Computed values

HSE gives Zr4PdSi4 (C2/m) a density of states within about 0.2 eV of the Fermi level of 0.425 states/eV per atom. MACE-MPA-0+D3(BJ) (machine-learned potential) predicts that Cu2ZnGeTe4 (I-4) has a volume of 27.0 Å³/atom. SevenNet-l3i5+D3(BJ) (machine-learned potential) predicts that Ag5PO4F2 (Amm2) (+1.5% uniaxial strain along [100]) has a volume of 14.0 Å³/atom. PBE0-1/3 predicts that ordered PbMg0.5Zn1.5S3 (Pm) has a calculated band gap of 3.38 eV.